Simulation summary

| crystal | space group | system | method | remark | result |
|---|---|---|---|---|---|
| ScNa3F2I4 | #139 | - | WC | doubtful: it includes the strain energy of another functional's geometry | formation energy -1.9 eV atom⁻¹ |
| Fe3Co3Si2 | R3m | -0.5% biaxial strain in the (0001) plane | LDA | - | lattice parameter a 3.860 Å; unit cell dimension c 19.08 Å; density 8.102 g/cm3; ⟨dNN⟩ 2.357 Å; minimum first-shell distance around Co 2.351 Å; maximum distance from Co to its first-shell neighbors 2.405 Å |
| V2CaP2O10 | #43 | - | PBE+U | - | magnetic moment per atom 0.1 μB per atom |
| Cd2BaP2 | #164 | +1% biaxial strain parallel to (11-20) | r2SCAN | - | hole effective mass (harmonic mean over directions) 0.190 m₀ |